Calculated properties

At the HSE06 level, a C dangling bond (backed by three Si, a C adatom over a second-layer C) near the interface of SiO2 on the polar faces of 4H-SiC (0.4 Å into the amorphous SiO2 from interface 1, the Si face, (0001), of 4H-SiC against SiO2) (remark: one site in one model; this method missed its lab check) shows a trap energy ET − EV for the +1/0 transition, with EV of 4H-SiC of 2.48 eV, a +1/0 charge-transition level with respect to the 4H-SiC CBM, positive below it of 0.65 eV, a (+1/0) charge transition level above the a-SiO2 VBM of 4.68 eV and a (+1/0) charge transition level below the CBM of amorphous SiO2 of 2.79 eV.